r2SCAN+rVV10 shifted to the HSE06 gap predicts that CsLiLa2S4 (space group Cmcm) has a n$_∞$ of 2.21, an electronic dielectric constant of 4.87, a n at 589 nm of 2.32, a long-wavelength Δn of 0.037, a Δn(589 nm) of 0.046 and a V-number of 14.

r2SCAN+rVV10 shifted to the HSE06 gap predicts that C$_{21}$H$_{15}$FO (space group C2) has a n$_∞$ of 1.87, an electronic dielectric constant of 3.51, a n at 589 nm of 1.98, a long-wavelength Δn of 0.309, a Δn(589 nm) of 0.458 and a V-number of 8.3.

r2SCAN shifted to the HSE06 gap predicts that Li3SrNbN3 (space group R-3) has a n$_∞$ of 2.35, an electronic dielectric constant of 5.53, a n at 589 nm of 2.50, a long-wavelength Δn of 0.003, a Δn(589 nm) of 0.054 and a V-number of 11.

r2SCAN+rVV10 shifted to the HSE06 gap gives K$_2$PbZnCl$_6$ (space group R$\bar{3}$) a n$_∞$ of 1.84, an electronic dielectric constant of 3.39, a n at 589 nm of 1.89, a long-wavelength Δn of 0.040, a Δn(589 nm) of 0.044 and a V-number of 24.

r2SCAN+U shifted to the HSE06 gap gives PbFe(SeO$_4$)$_2$ (space group C2/m) a n$_∞$ of 1.89, an electronic dielectric constant of 3.59, a n at 589 nm of 1.94, a long-wavelength Δn of 0.059, a Δn(589 nm) of 0.062 and a V-number of 25.

r2SCAN+rVV10 shifted to the HSE06 gap gives Na$_2$B$_2$O$_4$(OH)$_4$·6H$_2$O (space group P$\bar{1}$) a n$_∞$ of 1.48, an electronic dielectric constant of 2.19, a n at 589 nm of 1.49, a long-wavelength Δn of 0.080, a Δn(589 nm) of 0.084 and a V-number of 82.

r2SCAN shifted to the HSE06 gap predicts that Fr2AmO2F4 (space group C2/m) has a n$_∞$ of 1.66, an electronic dielectric constant of 2.75, a n at 589 nm of 1.68, a long-wavelength Δn of 0.217, a Δn(589 nm) of 0.231 and a V-number of 47.

r2SCAN+rVV10 shifted to the HSE06 gap predicts that VHTe$_2$ (space group R3m) has a n$_∞$ of 3.99, an electronic dielectric constant of 15.9, a n at 589 nm of 4.74, a long-wavelength Δn of 0.731, a Δn(589 nm) of 0.866 and a photon energy hν at the 1 per micron onset of direct absorption of 1.74 eV.

r2SCAN+rVV10 shifted to the HSE06 gap predicts that NaAgCaCl$_4$ (space group Imma) has a n$_∞$ of 1.69, an electronic dielectric constant of 2.85, a n at 589 nm of 1.71, a long-wavelength Δn of 0.021, a Δn(589 nm) of 0.022 and a V-number of 42.

r2SCAN+rVV10 shifted to the HSE06 gap gives C5H9N2O4P (space group P21) a n$_∞$ of 1.67, an electronic dielectric constant of 2.80, a n at 589 nm of 1.71, a long-wavelength Δn of 0.162, a Δn(589 nm) of 0.176 and a V-number of 23.

r2SCAN+rVV10 shifted to the HSE06 gap gives 4H-SnSe$_2$ (space group P6$_3$mc) a n$_∞$ of 3.06, an electronic dielectric constant of 9.39, a n at 589 nm of 3.73, a long-wavelength Δn of 0.047, a Δn(589 nm) of 0.504 and a photon energy hν at the 1 per micron onset of direct absorption of 1.78 eV. Measurements on SnSe2 (CdI2 type, P-3m1) find a size of the birefringence of 0.38 (single crystal, at 1000 nm). Measurements on SnSe2 (P-3m1) find a refractive index of 2.88 (at 589 nm, least principal value) and an electronic permittivity of 10.7 (in the basal plane, infrared reflectivity).

r2SCAN+U shifted to the HSE06 gap predicts that GdVO3 (space group P-1) has a n$_∞$ of 2.10, an electronic dielectric constant of 4.40, a n at 589 nm of 2.16, a long-wavelength Δn of 0.103, a Δn(589 nm) of 0.128 and a V-number of 19.

r2SCAN+rVV10 shifted to the HSE06 gap predicts that NaNpSeS (space group R3m) has a n$_∞$ of 2.59, an electronic dielectric constant of 6.70, a n at 589 nm of 2.55, a long-wavelength Δn of 0.610, a Δn(589 nm) of 1.604 and a photon energy hν at the 1 per micron onset of direct absorption of 1.63 eV.

r2SCAN+U shifted to the HSE06 gap predicts that V$_2$O$_3$F (space group Amm2) has a n$_∞$ of 2.47, an electronic dielectric constant of 6.08, a n at 589 nm of 3.02, a long-wavelength Δn of 0.192, a Δn(589 nm) of 0.339 and a photon energy hν at the 1 per micron onset of direct absorption of 2.20 eV.

r2SCAN shifted to the HSE06 gap gives TaO$_2$ (space group P2$_1$/c) a n$_∞$ of 2.98, an electronic dielectric constant of 8.89, a n at 589 nm of 3.07, a long-wavelength Δn of 0.372, a Δn(589 nm) of 0.582 and a photon energy hν at the 1 per micron onset of direct absorption of 1.39 eV.

r2SCAN shifted to the HSE06 gap gives Na$_2$BeS$_2$ (space group Ibam) a n$_∞$ of 1.99, an electronic dielectric constant of 3.94, a n at 589 nm of 2.04, a long-wavelength Δn of 0.056, a Δn(589 nm) of 0.061 and a V-number of 24.